First-principles data

Calculations on PdSmSb2 (P4/nmm, tetragonal) with DFT (r2SCAN) yield a volume of 24 Å3/atom. Calculations on LiCdMn2Se4 (I-4) with DFT (PBE) yield a volume of 25 Å3/atom.